1. VN(112̄0) surface (P6₃mc), film 4.5 angstroms in thickness: PBEsol density of states within about 0.2 eV of the Fermi energy 0.676 states/eV per atom
2. VGeSn (Fdd2): rVV10 density of states within about 0.2 eV of the Fermi energy 0.677 states/eV per atom, spin polarization near the Fermi level 30.65 %, largest local magnetic moment (spin contribution) 0.633 Bohr magnetons
3. Cu3Au-type ScPt₃(111) surface, film 9.2 angstroms in thickness: r2SCAN density of states within about 0.2 eV of the Fermi energy 0.908 states/eV per atom
4. Co₂NiSi₆ (P3̄m1): LDA density of states within about 0.2 eV of the Fermi energy 0.223 states/eV per atom
5. VB₂, film with its surfaces parallel to the (112̄0) planes, roughly 8 Å in thickness, outermost V sites occupied by Mo: WC density of states within about 0.2 eV of the Fermi energy 0.426 states/eV per atom
6. rutile VO₂(100) surface (P4₂/mnm), film 9.1 angstroms in thickness: LDA density of states within about 0.2 eV of the Fermi energy 0.440 states/eV per atom, spin polarization near the Fermi level 79.19 %, largest local magnetic moment (spin contribution) 1.472 Bohr magnetons
7. Nb₂Cr₂CN(110) surface (P4mm), film 4.3 angstroms in thickness: LDA (remark: doubtful) density of states within about 0.2 eV of the Fermi energy 0.593 states/eV per atom
8. MoReSe₄ (Cm): rev-vdW-DF2 density of states within about 0.2 eV of the Fermi energy 0.412 states/eV per atom
9. pyrite-type PdAs₂(001) surface, film 9.0 angstroms in thickness: PBEsol density of states within about 0.2 eV of the Fermi energy 0.462 states/eV per atom
10. Ti₂PtAu (P4/mmm): WC density of states within about 0.2 eV of the Fermi energy 1.203 states/eV per atom
11. TiGeSi (F222): LDA density of states within about 0.2 eV of the Fermi energy 0.373 states/eV per atom
12. Ir₃Pt (Pmmn): PBEsol density of states within about 0.2 eV of the Fermi energy 1.051 states/eV per atom
13. HfZr₂N₃(010) surface (Pmmn), film 6.9 angstroms in thickness: PBE (remark: doubtful) density of states within about 0.2 eV of the Fermi energy 0.320 states/eV per atom
14. rock-salt ScSe(001) surface (Fm3̄m), film 10.8 angstroms in thickness: PBEsol density of states within about 0.2 eV of the Fermi energy 0.642 states/eV per atom
15. CuSnP2 (I-42d), (110) surface, 3.9 Å film: PBE density of states within about 0.2 eV of the Fermi energy 0.616 states/eV per atom
16. Ti₂ZnSn(110) surface (Pmmm), film 9.5 angstroms in thickness: r2SCAN density of states within about 0.2 eV of the Fermi energy 0.979 states/eV per atom
17. VCoNiSi₆(100) surface (I4mm), film 3.6 angstroms in thickness: r2SCAN density of states within about 0.2 eV of the Fermi energy 0.440 states/eV per atom
18. NbWGe₂Si₂(100) surface (C2/m), film 12.2 angstroms in thickness: r2SCAN density of states within about 0.2 eV of the Fermi energy 0.497 states/eV per atom
19. BP, (10-10) film, about 8 Å thick, with Ga for the outermost B: RPBE density of states within about 0.2 eV of the Fermi energy 0.338 states/eV per atom
20. CoNiSi2 (Pmn21), (010) surface, 10.4 Å film: PBE density of states within about 0.2 eV of the Fermi energy 0.710 states/eV per atom
21. TaSnS₃Se (Pm): PBE density of states within about 0.2 eV of the Fermi energy 0.395 states/eV per atom
22. D019 WCo₃: PBE density of states within about 0.2 eV of the Fermi energy 0.679 states/eV per atom, spin polarization near the Fermi level -11.26 %, largest local magnetic moment (spin contribution) 0.324 Bohr magnetons
23. ScVNO (R3m), (11-20) surface, 4.5 Å film: PBE (remark: doubtful) density of states within about 0.2 eV of the Fermi energy 0.637 states/eV per atom
24. NbWMo (P3m1), (11-20) surface, 11.2 Å film: PBE density of states within about 0.2 eV of the Fermi energy 0.708 states/eV per atom
25. ZrNbCN (R3m), (11-20) surface, 4.8 Å film: rev-vdW-DF2 (remark: doubtful) density of states within about 0.2 eV of the Fermi energy 0.451 states/eV per atom
26. TiVO₄(010) surface (Cmmm), film 13.2 angstroms in thickness: LDA density of states within about 0.2 eV of the Fermi energy 0.424 states/eV per atom, spin polarization near the Fermi level 97.22 %, largest local magnetic moment (spin contribution) 1.027 Bohr magnetons
27. TiSi(100) surface (Cmmm), film 10.9 angstroms in thickness: AM05 (remark: doubtful) density of states within about 0.2 eV of the Fermi energy 0.651 states/eV per atom
28. WMo₂Ge₄Si₂ (C2/m): PBEsol density of states within about 0.2 eV of the Fermi energy 0.173 states/eV per atom
29. AuIn₂Sn₂(010) surface (Fmm2), film 4.9 angstroms in thickness: PBEsol density of states within about 0.2 eV of the Fermi energy 0.511 states/eV per atom
30. Fe₃Ni₂(110) surface (C2/m), film 7.5 angstroms in thickness: PBEsol density of states within about 0.2 eV of the Fermi energy 1.102 states/eV per atom, spin polarization near the Fermi level -65.61 %, largest local magnetic moment (spin contribution) 2.812 Bohr magnetons
31. S-MgCuAl₂(001) surface, film 14.2 angstroms in thickness: r2SCAN density of states within about 0.2 eV of the Fermi energy 0.323 states/eV per atom
32. MnB₂(112̄0) surface (P6/mmm), film 7.5 angstroms in thickness: PBE (remark: not the ground state) density of states within about 0.2 eV of the Fermi energy 0.285 states/eV per atom, spin polarization near the Fermi level -18.19 %, largest local magnetic moment (spin contribution) 2.357 Bohr magnetons